First-principles data

| Formula | Case | Functional | Ionization energy [eV] |
|---|---|---|---|
| CuPt-type In<sub>0.5</sub>Ga<sub>0.5</sub>P | (11-20)-oriented surface, d<sub>slab</sub> = 8.0 Å | PBE+D3(BJ) | 5.26 |
| InSb<sub>2</sub>Se<sub>4</sub>Br | freestanding sheet | DFT-PBEsol | 5.62 |